We ran HISS on a substitutional Pt impurity at the Zr site in monoclinic ZrO₂ (P2₁/c) (total magnetic moment 1 μB for q = -1 and 0 μB for q = -2, metastable configuration at q = -2) (remark: one charge is never the lowest (negative U); such barriers missed their lab check, and real ones can be far lower) and found that its classical barrier to electron trapping by the defect in charge state -1, from configuration-coordinate curves is 0.04 eV and its Marcus barrier height for electron trapping at the defect with charge -1 is 0.03 eV.

We ran r2SCAN+rVV10 on a free-standing (110) film of 12 cation layers cut from tetragonal (P42/nmc) HfO2 (indexed on a 3.6 × 3.6 × 5.2 Å cell, bare) (remark: not checked against measurements; it may have no barrier to the lower form; only metastable) and found that its surface stress along the 5.04 Å cell edge (tensile positive) is 1.80 N/m and its in-plane surface stress normal to the 5.04 Å lattice vector (positive = tensile) is 6.11 N/m.

We ran harmonic transition-state theory on optB88-vdW//rev-vdW-DF2 on the reaction Al(CH3)(Cp)* → Al(Cp)* + CH3* on Al-terminated Ni2Al3(10-11) (remark: the same calculation in rev-vdW-DF2 missed its lab check on barriers; the barrier may be too low, as DFT didn't follow the whole path) and found that its base-10 logarithm of the forward reaction rate constant in s⁻¹ at 200 °C is 9.5, its base-10 logarithm of the forward reaction rate constant in s⁻¹ at 300 °C is 10.4, its base-10 logarithm of the forward reaction rate constant in s⁻¹ at 400 °C is 11.0 and its base-10 logarithm of the per-site reverse rate constant in s⁻¹ at 300 °C and unit coverages is 5.7.

We ran optB88-vdW//rev-vdW-DF2 on COOH adsorbed on Ir(211) precovered with 12.8 F per nm² (1.09 nm² cell) (remark: the same calculation in rev-vdW-DF2 missed its lab check on clean surfaces) and found that its formation energy w.r.t. H₂O(g) + CH₄(g) + H₂(g) is 1.03 eV and its ΔE_ads relative to the clean surface (positive = weaker adsorption) is 0.48 eV.

We ran HSE06-D3(BJ)//r2SCAN+rVV10 on the ligand transfer F* + Hhfac → hfac* + HF, which hands hfac to a top Ga atom (originally bonded to 3 F and 2 O) on fluorinated β-Ga2O3(010), with 11.6 F per nm² (1.37 nm² cell) (remark: not checked against measurements; the surface is metastable, as it has a lower form) and found that its energy of the most stable bound state found, relative to the separated reactants is -1.93 eV and its reaction energy from the strongest-bound state located to the separated products is 1.00 eV.

When the reaction Hf(NH2)(HF)F2* → Hf(NH2)F2* + HF* on Hf/N-terminated HfN(100) is calculated with harmonic transition-state theory on rev-vdW-DF2 (remark: this method missed its lab check on barriers; freeing the products takes more than this barrier; a reactant or product has no intact minimum), the base-10 logarithm of the forward reaction rate constant in s⁻¹ at 200 °C is 12.7, the base-10 logarithm of the forward reaction rate constant in s⁻¹ at 300 °C is 12.7 and the base-10 logarithm of the forward reaction rate constant in s⁻¹ at 400 °C is 12.7.

We ran HISS on a Si dangling bond (backed by three C) near the interface of SiO2 on the polar faces of 4H-SiC (0.8 Å into the 4H-SiC from interface 1, the Si face, (0001), of 4H-SiC against SiO2, total charge 0, reaction: Si-H → bare Si + H on a nearby anion) (remark: one path at one site in one model; the same calculation in HSE06 missed its lab check) and found that its forward energy barrier is 3.30 eV, its activation energy for the reverse reaction, Ea,r is 0.11 eV and its energy of reaction (final minus initial state) is 3.19 eV.

We ran r2SCAN on Ge diffusion along the (10-12)[1-210] symmetric tilt grain boundary in hcp Ru (remark: this method missed its lab check; may depend on the cell's width) and found that its change in diffusion activation energy from bulk to boundary (direction of lowest activation energy) is -1.05 eV and its activation energy of the triple product sδD_gb minus that of bulk diffusion (easiest direction) is -1.87 eV.